| Crystal | Space group | Theory | Change of the mean refractive index with pressure [10⁻³ per GPa] | Largest stress-optic coefficient [per TPa] | Largest acousto-optic figure of merit for longitudinal sound [10⁻¹⁵ s³/kg] |
|---|---|---|---|---|---|
| NaTlO₂ | R3̄m, #166 | r²SCAN | -4.20 | 9.26 | 8.70 |